formula; system; theory; remark; thermochemical threshold energy at 0 K [eV]
the gas-phase ion-pair formation e⁻ + CHCl=CHCl → CHClCH⁺ (rearranged) + Cl⁻ + e⁻; parent molecule: (Z)-1,2-dichloroethylene; ωB97M-V//ωB97X-D3(BJ); not checked against measurements; 8.34
the gas-phase dissociative electron attachment e⁻ + InHBr → InH + Br⁻; -; CCSD(T)//ωB97X-D3(BJ); not checked against measurements; -1.15
Br⁺ fragment ion production via e⁻ + GeClBr → GeCl + Br⁺ + 2e⁻ in the gas phase; -; CCSD(T)//ωB97X-D3(BJ); not checked against measurements; 15.08
gas-phase dissociative electron attachment e⁻ + Nb(NtBu)Br3 → NbBr3⁻ + NtBu; -; ωB97M-V//ωB97X-D3(BJ); "not checked against measurements; the double hybrid and the other functionals disagree"; 3.08
the gas-phase dissociative electron attachment e⁻ + CO2 → CO + O⁻; -; r2SCAN-D4//ωB97X-D3(BJ); not checked against measurements; 4.36
gas-phase dissociative electron attachment e⁻ + SiH3(SMe) → SiH3 + SMe⁻; -; ωB97M-V//ωB97X-D3(BJ); not checked against measurements; 1.81
the gas-phase dissociative electron attachment e⁻ + Pd(allyl)(OH) → Pd(allyl)⁻ (rearranged) + OH; -; CCSD(T)//ωB97X-D3(BJ); not checked against measurements; 2.53
gas-phase dissociative ionization e⁻ + CF2=CFCH=CH2 → CH2CCFCF2 + H⁺ + 2 e⁻; parent molecule: 1,1,2-trifluoro-1,3-butadiene; B2GP-PLYP-D3(BJ)//ωB97X-D3(BJ); this method's mean absolute error is over its lab check's limit; 18.04